With r²SCAN+rVV10, we obtain for the etch step *Sr + *OH + HI(g) → *Sr-I + H2O(g) (HI turning OH into H2O, with its I going to Sr) on hydroxylated tetragonal SrTiO3(001), SrO-ended, with 3.3 OH that bridge two Sr and 3.3 lattice OH per nm² (cell area 1.21 nm²) (remark: the surface is metastable, as it has a lower form) a length of the new Sr-I bond in the product of 3.43 Å.